Simulation summary

Formula; Symmetry; Case; Theory; Remark; Formation enthalpy [eV]
Y₂ScAs₂; P4/mbm, no. 127; neutral yttrium monovacancy, 30-atom cell, from the pure elements; r²SCAN+SOC; doubtful: it includes the strain energy of another functional's geometry; 2.19
Ag₂Al₃; R-3m, no. 166; neutral xenon in an interstitial position, 35-atom cell, Al-rich; OFR2; doubtful: it includes the strain energy of another functional's geometry; 7.76
Nb4AlGeC2; P-6m2; neutral Nb-on-Ge antisite, 32-atom cell, from the pure elements; BEEF-vdW; doubtful: it includes the strain energy of another functional's geometry; 1.71
ordered HfTa₀.₅Nb₁.₅N₃; P3m1, no. 156; neutral hafnium monovacancy (site 1 of 2), 48-atom cell, from the pure elements; r²SCAN+SOC; doubtful: it includes the strain energy of another functional's geometry; 2.43
Pb₇S₅Se₂; R-3m, no. 166; neutral lead monovacancy (site 3 of 4), 42-atom cell, from the pure elements; rSCAN; doubtful: it includes the strain energy of another functional's geometry; 2.52
NbPd₂Al; P4/mmm, no. 123; neutral niobium antisite on the aluminum site, 32-atom cell, from the pure elements; r²SCAN+SOC; doubtful: it includes the strain energy of another functional's geometry; 2.67
Mg₃RhPt₂; P-3m1, no. 164; neutral platinum monovacancy (site 2 of 3), 48-atom cell, from the pure elements; r2SCAN meta-GGA; -; 1.87
Sr3Ag2Zn2P4; P-3m1; neutral Ag vacancy, 33-atom cell, from the pure elements; GGA-PBEsol; -; 0.51
ordered AlP₀.₈As₀.₂; Cm, no. 8; neutral phosphorus monovacancy (site 3 of 4), 50-atom cell, from the pure elements; GGA-PBEsol; -; 4.27
In₆P₄AsSb; C2, no. 5; neutral phosphorus monovacancy (site 1 of 4), 36-atom cell, from the pure elements; DFT-LDA; doubtful: it includes the strain energy of another functional's geometry; 2.60
ordered Ba₀.₇₅Sr₀.₂₅Mg; P4/mmm, no. 123; neutral barium monovacancy (14-fold site), 32-atom cell, from the pure elements; MACE-MPA-0 (machine-learned potential); -; 1.44
Ba₂Pd₆AuB; R-3m, no. 166; neutral palladium antisite on the gold site, 40-atom cell, from the pure elements; r2SCAN meta-GGA; doubtful; 0.67